Simulation summary

At the MS2 level, Al3As2Sb (I-4m2, no. 119) shows a direction-averaged hole mass mh (harmonic mean) of 0.267 mₑ.
According to PET-OMat-S (machine-learned potential), Si7Ge4Sn3 (Cm, no. 8) has a Voigt–Reuss–Hill shear modulus of 41.57 GPa, an isotropic Young's modulus in the Voigt–Reuss–Hill (VRH) scheme of 102.0 GPa, an isotropic Poisson ratio (VRH) of 0.227, an empirical-model Hv of 6.278 GPa, a speed of sound (longitudinal, polycrystalline) of 5.343 km s⁻¹ and a polycrystalline transverse sound velocity of 3.177 km s⁻¹.